Calculated properties

At the hybrid DFT (HSE06) level, Cr<sub>Fe</sub> in Li<sub>2</sub>FeBr<sub>4</sub> [Cmmm] (sublattice concentration 1/4) (remark: doubtful: two programs disagree under PBEsol) shows a computed max. energy gap near E<sub>F</sub> of 2.848 eV.
At the AM05 level, Cs<sub>2</sub>BrClF<sub>2</sub> [I4mm] shows a computed max. energy gap near E<sub>F</sub> of 2.733 eV and a computed ε(lowest unoccupied) − ε(highest occupied) of 2.733 eV.
At the PET-OMat-S (machine-learned potential) level, a (101)-oriented surface of Ba<sub>4</sub>Sr<sub>4</sub>Ca<sub>5</sub> [I4/m] (16.5 Å thin film) shows a surface formation energy of 0.35 J m⁻².
At the DFT-PBEsol level, neutral V<sub>Ta</sub> in ZrTa<sub>2</sub> [Fd-3m] (supercell of 24 atoms, under tantalum-rich conditions) shows an E<sub>f</sub> of 1.47 eV.